Calculations on AlGaN$_2$(0001) contacted by CoSi with r2SCAN with HSE06 band edges (remark: this method failed its lab check) yield an n-type SBH of 0.74 eV and a p-type SBH of 3.45 eV. With r2SCAN+rVV10, we obtain for Os(0001) covered by LiGa(111) a work of separation W$_{sep}$ of 2.89 J m⁻², a shortest interfacial contact distance of 2.60 Å and a contact potential difference Φ(LiGa) − Φ(Os) of -2.56 eV. With HSE06, we obtain for F-43m ZnS(110) on I-42d CuGaS2(110) (remark: this method missed its lab check) a barrier height for electrons going from CuGaS$_2$ to ZnS of 0.27 eV. Calculations on Ge in place of Si at the interface of Mo(110) on 4H-SiC(0001) (0.61×10¹⁴ per cm²) with r²SCAN (remark: an idealized interface; this method failed its lab check on Si and Ge) yield a segregation energy from bulk 4H-SiC of -0.40 eV and a Δφ$_{Bn}$, doped minus clean interface of 0.02 eV. With r2SCAN+rVV10, we obtain for La$_2$Hf$_2$O$_7$(110) covered by Bi$_4$Se$_3$(0001) a shortest interfacial contact distance of 3.01 Å and an interface dipole Δ of 0.24 eV. Calculations on InAs/AlGaSb (Al fraction 0.375), pseudomorphic on InAs(001) with HSE06+SOC yield a barrier height for electrons going from InAs to Al$_{0.375}$Ga$_{0.625}$Sb of 1.223 eV, a barrier height for holes going from InAs to Al$_{0.375}$Ga$_{0.625}$Sb of -0.458 eV, a calculated E$_g$(InAs) of 0.300 eV and a calculated E$_g$(Al$_{0.375}$Ga$_{0.625}$Sb) of 1.064 eV. With r2SCAN+rVV10, we obtain for InGaO$_3$(0001) covered by HfIr$_3$(111) (remark: this method failed a lab check: work of separation) a work of separation W$_{sep}$ of 2.66 J m⁻². Calculations on the interface between Mo(110) and rock salt-structured VC(110) with r2SCAN+rVV10 yield an interface spacing of 1.59 Å.